Computed values

formula & space group & case & functional & remark & result \\
\hline
Sr$_3$SiP$_4$ & Pnma & temperature: 300 K & r2SCAN & - & median phonon mean free path for heat conduction 38 nm; median speed of heat-carrying phonons 2.6 km s⁻¹; median phonon lifetime (heat-carrying modes) 10 ps \\
rhombohedral Ni$_3$C & - & - & r2SCAN & - & ρ$_a$(300 K) 33 μΩ-cm; ρ (I ∥ c) at 300 K 22 μΩ-cm \\
Sr$_4$LiSi$_4$N$_8$F & P4nc & - & r2SCAN & - & mean Li on-site force constant 92 N/m; mean Sr on-site force constant 121 N/m; mean Si on-site force constant 564 N/m; mean N on-site force constant 340 N/m; mean F on-site force constant 66 N/m \\
PtSrGe$_3$ & I4mm & - & r2SCAN + spin-orbit coupling & The undoped crystal's own electrons and holes change the coefficient by 10 μV/K or more up to 10²¹ per cm³ at 300 K, up to 10²¹ at 600 K and up to 10²¹ at 900 K, and the second set's often at heavier doping and lower temperature too. Those values, of which some even have their sign reversed, hang on the overlap, and on giving electrons and holes the same relaxation time. HSE06 gives these bands no gap & intrinsic electron or hole concentration at 300 K 3.2e+21 cm^-3; intrinsic electron or hole concentration at 600 K 3.3e+21 cm^-3; intrinsic electron or hole concentration at 900 K 3.3e+21 cm^-3 \\
ZrP$_2$Se$_6$ & R3 & - & r2SCAN+rVV10 and r2SCAN & - & strongest IR peak position 435 1/cm; absolute infrared intensity of the most intense band 1123 km/mol; summed IR intensity ΣI_IR 2728 km/mol; highest infrared-active longitudinal optical mode frequency 498 1/cm \\
CuAuAl2Te4 & I-4 & - & r2SCAN+rVV10 and r2SCAN & - & longitudinal e$_{max}$ 0.05 C m⁻²; piezoelectric coefficient d$_{33}$ maximized over crystal orientation 0.9 pC/N; maximum shear piezoelectric charge constant 2.5 pC/N; abs(d$_h$) 0.0 pC/N; piezoelectric voltage constant g$_{33}$ maximized over crystal orientation 9.5 mV m/N; highest thickness coupling coefficient k_t² 0.0 % \\
W$_2$Gd$_2$O$_9$ & P2$_1$/c & - & HSE06 & - & electronic part of the relative permittivity (ε$_{el}$) 4.41; refractive index n 2.10; double refraction 0.108; sub-gap reflectivity R 0.126; electronic part of the polarisability (α$_{el}$) 20.5 Å³ per formula unit \\
Zr$_2$HfN & Cmc2$_1$ & - & r2SCAN & - & resistivity ρ at 300 K 62.0 μΩ-cm \\
Cu7Al & Fm-3m & - & r2SCAN & - & phonon energy at which the cumulative resistivity at 77 K reaches 50% of its total 16 meV \\
CdLiPO$_4$ & Pna2$_1$ & - & r2SCAN & - & electronic part of the relative permittivity (ε$_{el}$) 2.89; phonon contribution to the static permittivity 6.30; refractive index n 1.70; double refraction 0.033; sub-gap reflectivity R 0.067; electronic part of the polarisability (α$_{el}$) 7.48 Å³ per formula unit \\
SnSi$_2$S$_6$ & C2/c & temperature: 300 K & r2SCAN & - & median phonon mean free path for heat conduction 49 nm; median speed of heat-carrying phonons 2.3 km s⁻¹; median phonon lifetime (heat-carrying modes) 19 ps \\
CaLaFeTiO6 & Pc & at 300 K & r2SCAN+U & - & lattice thermal conductivity κ$_L$ of an individual 100 nm crystallite along the a axis 2.8 W/(m K); b-axis lattice thermal conductivity of a single 100 nm grain 2.5 W/(m K); intragrain lattice thermal conductivity along c for a grain size of 100 nm 2.7 W/(m K) \\
ordered ZnSe$_{0.25}$S$_{0.75}$ & R3m & temperature: 600 K & r2SCAN & - & κ$_{lat}$ (a axis) 8.2 W/(m K); lattice contribution to the b-axis thermal conductivity 8.2 W/(m K); LTC along the c-axis 7.5 W/(m K) \\
InCa$_3$As$_2$N & Immm & free holes & r2SCAN + spin-orbit coupling & The undoped crystal's own electrons and holes change the coefficient by 10 μV/K or more up to 10¹⁹ per cm³ at 300 K, up to 10²⁰ at 600 K and up to 10²⁰ at 900 K, and the second set's often at heavier doping and lower temperature too. Those values, of which some even have their sign reversed, hang on the gap, and on giving electrons and holes the same relaxation time. r2SCAN usually makes a gap too narrow. HSE06 gives these bands a gap of 0.02 eV & Seebeck coefficient (1e+18 cm⁻³ doping, 300 K) -65 uV/K; Seebeck coefficient (1e+19 cm⁻³ doping, 300 K) 74 uV/K; Seebeck coefficient (1e+20 cm⁻³ doping, 300 K) 99 uV/K; Seebeck coefficient (1e+21 cm⁻³ doping, 300 K) 44 uV/K \\
C$_{12}$H$_{26}$N$_6$O$_8$ & P$\bar{1}$ & - & r2SCAN+rVV10 & has imaginary modes & lowest phonon frequency ω$_{min}$ (imaginary shown as negative) -533 1/cm; highest phonon frequency ω$_{max}$ 3583 1/cm; highest LO phonon frequency at Γ 3583 1/cm \\
VP$_4$ & C2/c & - & r2SCAN and PBEsol+U & - & highest infrared-active longitudinal optical mode frequency 465 1/cm \\
TiP$_3$O$_9$ & Cc & - & r2SCAN+U & - & magnetic moment 0.08 μB/atom \\
SnP$_2$Se$_3$S$_3$ & R3 & electrons in the conduction band & r2SCAN + spin-orbit coupling & The undoped crystal's own electrons and holes change the coefficient by 10 μV/K or more up to 10¹⁸ per cm³ at 900 K, and the second set's often at heavier doping and lower temperature too. Those values hang on the gap, and on giving electrons and holes the same relaxation time. r2SCAN usually makes a gap too narrow. HSE06 gives these bands a gap of 1.51 eV & Seebeck coefficient (1e+18 cm⁻³ doping, 300 K) -375 uV/K; Seebeck coefficient (1e+19 cm⁻³ doping, 300 K) -191 uV/K; Seebeck coefficient (1e+20 cm⁻³ doping, 300 K) -106 uV/K; Seebeck coefficient (1e+21 cm⁻³ doping, 300 K) -62 uV/K \\
TiInAu$_3$Te$_4$ & P$\bar{4}$3m & - & r2SCAN and r2SCAN+rVV10 & signs depend on the cell's orientation & r$_{41}$^el 3.56 pm/V \\
NbMg$_2$LaN$_4$ & Pmn2$_1$ & temperature: 300 K & r2SCAN & - & 50% thermal conductivity accumulation frequency 52 1/cm; 90% thermal conductivity accumulation frequency 216 1/cm \\
Mo$_2$WS$_6$ & P3m1 & free holes & HSE06 + spin-orbit coupling & - & Seebeck coefficient (1e+18 cm⁻³ doping, 300 K) 454 uV/K; Seebeck coefficient (1e+19 cm⁻³ doping, 300 K) 259 uV/K; Seebeck coefficient (1e+20 cm⁻³ doping, 300 K) 92 uV/K; Seebeck coefficient (1e+21 cm⁻³ doping, 300 K) 26 uV/K \\
GaLiCl$_3$ & Pnma & - & r2SCAN & - & electronic part of the relative permittivity (ε$_{el}$) 3.12; phonon contribution to the static permittivity 5.91; refractive index n 1.77; double refraction 0.005; sub-gap reflectivity R 0.077; electronic part of the polarisability (α$_{el}$) 11.2 Å³ per formula unit \\
Zn2Ni3O8 & P63mc & at 300 K & r2SCAN+U & - & frequency below which phonons contribute 50% of κ$_L$ in 100 nm grains 92 1/cm; frequency below which phonons contribute 90% of κ$_L$ in 100 nm grains 328 1/cm \\
ZnLaPO & P4/nmm & temperature: 300 K & r2SCAN & - & median speed of the phonons responsible for heat conduction along the hardest heat-flow direction 2.0 km s⁻¹; median lifetime of heat-carrying phonons along the direction of lowest thermal conductivity 40 ps \\